DFT results

When the recoil ejection of F from the surface of Cl-passivated Si(111) (one Cl per top-layer Si) after substitution of F for Cl at 2.6 nm⁻² (1.15 nm² slab at 0 K, F launched along the outward normal from 0.45 Å below the top atom, 1 bond to substrate Si) is calculated with r2SCAN, the fluorine–silicon bond length to the surface before the kick is 1.61 Å and the QTAIM charge of the kicked F atom prior to the kick is -0.85 e.